Relaxed structures from a DFT study of the aqueous cleavage of the Si-O bond of Si(NH2)(OH)2-OSiH3 (a cluster model of silicon oxynitride) by water (helped by H3PO4); 3 further explicit waters

They can include metastable forms and fragments. Learned potentials proposed many of the starting structures.

An intermediate (18 H, 1 N, 11 O, 1 P and 2 Si atoms, singlet), relaxed in B3LYP-D4 in a continuum of water:
33
pbc="F F F"
N 0.343 -2.601 1.642
Si -0.402 -1.358 0.335
O -0.456 -0.234 1.566
O 0.985 -1.565 -0.538
O -1.661 -2.413 0.138
Si -3.05 -2.436 -0.751
O 1.735 0.547 -2.197
O -0.442 1.892 -2.066
P -1.449 1.263 -1.049
O -1.117 -0.232 -0.898
O -2.806 1.386 -1.869
O -1.522 1.966 0.269
O 3.391 1.358 -0.27
O 0.665 3.402 1.277
O 1.976 0.985 2.056
H -3.605 1.194 -1.348
H 1.221 -2.261 2.047
H -0.888 0.618 1.334
H 1.158 -0.917 -1.253
H -3.759 -3.689 -0.395
H -3.919 -1.281 -0.422
H -2.761 -2.441 -2.205
H 0.446 1.39 -2.16
H -0.117 2.952 0.891
H 0.544 -3.515 1.226
H -0.299 -2.767 2.423
H 1.2 2.663 1.628
H 2.912 1.208 0.581
H 2.401 0.886 -1.532
H 3.556 2.313 -0.299
H 2.192 0.486 -3.05
H 2.381 0.745 2.903
H 1.148 0.454 1.985
